In_6 on clean β-Si3N4(0001), minimum-energy surface-parallel geometry by r2SCAN+rVV10 (remark: the surface is metastable, as it has a lower form) → smallest In-In separation within the cluster 2.87 angstrom, shortest bond length to surface N 2.21 angstrom, Σq_Bader over the cluster atoms 3.40 e, μ_spin(cluster), Hirshfeld 0.0 Bohr magnetons, cluster–support adhesion energy, E_adh (gas-phase cluster fixed in the adsorbed geometry as reference, positive for binding) 15.03 eV